| Formula | Symmetry | Case | Theory | Cell length a [angstrom] | c-axis lattice parameter [angstrom] | Volumetric mass density [g/cm^3] | ⟨d<sub>NN</sub>⟩ [angstrom] | Shortest Hf–X distance (X in the first shell) [angstrom] | First-shell Hf bond distance (max.) [angstrom] |
|---|---|---|---|---|---|---|---|---|---|
| rhombohedral V<sub>2</sub>Ti<sub>4</sub>HfN<sub>7</sub> | R3m | (0001) biaxial strain, ε = -1.5% | GGA-PBEsol | 2.942 | 51.47 | 7.358 | 2.083 | 2.184 | 2.185 |